crystal; case; functional; remark; energy of the segregated solute minus that of the solute on a substitutional site in bulk IrAl [eV]
Mn substituting for Ir at the Σ5 (310)[001] symmetric tilt grain boundary in CsCl-type IrAl; substituting on the most open Ir site, one solute atom per 0.85 nm²; r2SCAN; not checked against measurements; -0.11